Im-3m Ta(111) on I41/a BaMoO4(001) by r²SCAN+rVV10 (remark: this method failed a lab check: work of separation) -> ideal work of separation (W_sep) 2.22 J/m²
Pbca HfO2(010) on 4H SiC(11-20) by r²SCAN+rVV10 -> ideal work of separation (W_sep) 4.31 J/m², closest atomic contact across the interface 1.66 Å, interface dipole -0.274 eV
film of RbO(011) on ZnTe(110) by r²SCAN+rVV10 -> ideal work of separation (W_sep) 0.176 J/m², closest atomic contact across the interface 3.53 Å, interface dipole -1.42 eV
P-43m Cu3VS4(110) on Fd-3m Bi2Sn2O7(110) by r²SCAN+rVV10 -> ideal work of separation (W_sep) 0.687 J/m², closest atomic contact across the interface 1.91 Å, interface dipole 0.436 eV